Simulation summary

Compound; Space group; Theory; Result
CLa₄OS₂; P2/m; r2SCAN meta-GGA; "λ_dip (reflectance) 540 nm; reflectivity at the dip wavelength 17 %"
Sr2MgAsP; Cmc21; r²SCAN+rVV10; "first-order pressure coefficient of the electronic gap -20.9 meV/GPa; theoretical band gap volume deformation potential 0.97 eV; bulk modulus B 46.4 GPa"
La6Cu5Ga; Cmmm; r2SCAN meta-GGA; "Im ε_inter at ħω = 3 eV 8.8; Im ε_inter at ħω = 5 eV 7.8"
InTi4N2S; P-6m2; r2SCAN meta-GGA; "Bader partial charge averaged over In sites -0.87 e; Bader partial charge averaged over Ti sites 1.52 e; Bader partial charge averaged over N sites -1.93 e; Bader partial charge averaged over S sites -1.34 e"
PdO₂ (palladium(IV) oxide); Pnnm; r2SCAN meta-GGA; "elastic constant C11 252 GPa; elastic constant C12 187 GPa; elastic constant C13 146 GPa; elastic constant C22 290 GPa; elastic constant C23 141 GPa; elastic constant C33 401 GPa"
La₃CuAl₃Sn₂ intermetallic; P6̄2m; r2SCAN meta-GGA; DOS at E_F 0.45 per eV per atom
Y₂Cr₂O₇ (yttrium chromium oxide); I4₁/a; r²SCAN+U; "hole effective mass in the ab plane 2.6 m0; hole mass parallel to the c-axis 7.0 m0"
Ti₅Ga₂C₃ (titanium gallium carbide); R3̄m; r2SCAN meta-GGA; "Im ε_inter at ħω = 3 eV 15; Im ε_inter at ħω = 5 eV 12"
CaPdIn6; P4/mmm; r2SCAN meta-GGA; "average QTAIM atomic volume of Ca 17.3 Å3; average QTAIM atomic volume of Pd 22.0 Å3; average QTAIM atomic volume of In 27.2 Å3"
TaW₃B₄ (tantalum tungsten boride); Pmm2; r2SCAN meta-GGA; "real part of the dielectric function at 633 nm -6.3; imaginary part of the dielectric constant at a wavelength of 633 nm 16"
NaAg2OsBr8; P2/m; HSE06 hybrid DFT; theoretical E_g 0.00 eV
Ba4Mn2O7; Cmce; r²SCAN+U; "max. atomic-sphere spin moment m_s 3.23 μB; E(best non-AM order) − E(best AM order) -86 meV per magnetic atom"